Simulation summary

formula, symmetry, case, method, remark, result
HfSi, -, "(001) slab, t ≈ 8 Å, outermost Hf atoms replaced with Pt", r2SCAN, -, electronic DOS in a window of about ±0.2 eV centered on the Fermi energy 0.637 states/eV per atom
PdZrSb₂, #129, "(100) surface plane, 4.2 Å thin film", r²SCAN+SOC, -, electronic DOS in a window of about ±0.2 eV centered on the Fermi energy 0.205 states/eV per atom
Fe₆Ge₂P, #189, "(101̄0) surface plane, 5.5 Å thin film", HSE06, -, electronic DOS in a window of about ±0.2 eV centered on the Fermi energy 0.338 states/eV per atom; DOS spin polarization near EF -22.75 %; max. atomic spin moment ms 3.140 μ_B
InAu₃Sn₃, #148, "(0001) surface plane, 11.9 Å thin film", LDA, -, electronic DOS in a window of about ±0.2 eV centered on the Fermi energy 0.435 states/eV per atom
V₂Mo₂C₃, #12, "(001) surface plane, 15.2 Å thin film", mBEEF, -, electronic DOS in a window of about ±0.2 eV centered on the Fermi energy 0.567 states/eV per atom
BaZn₃Ga, #107, "(100) surface plane, 9.0 Å thin film", r2SCAN, doubtful, electronic DOS in a window of about ±0.2 eV centered on the Fermi energy 0.563 states/eV per atom
IrAl₃, #62, "(100) surface plane, 10.6 Å thin film", sX-LDA, -, electronic DOS in a window of about ±0.2 eV centered on the Fermi energy 0.408 states/eV per atom
Y2RuNi, Fm-3m, "(110) surface, 4.7 Å film", PBEsol, -, electronic DOS in a window of about ±0.2 eV centered on the Fermi energy 0.874 states/eV per atom
Ta₂Se₃, #11, "(010) surface plane, 8.4 Å thin film", PBEsol, -, electronic DOS in a window of about ±0.2 eV centered on the Fermi energy 0.486 states/eV per atom
Mg₃Sc₄Cu, #123, "(110) surface plane, 9.2 Å thin film", PBEsol, doubtful, electronic DOS in a window of about ±0.2 eV centered on the Fermi energy 1.339 states/eV per atom
Sc2CoGa, -, "(110) film, about 9 Å thick", r2SCAN, not the ground state, electronic DOS in a window of about ±0.2 eV centered on the Fermi energy 0.603 states/eV per atom; DOS spin polarization near EF -42.57 %; max. atomic spin moment ms 1.396 μ_B
Ti2MoCu, Fm-3m, "(110) surface, 8.7 Å film", HSE06, -, electronic DOS in a window of about ±0.2 eV centered on the Fermi energy 0.692 states/eV per atom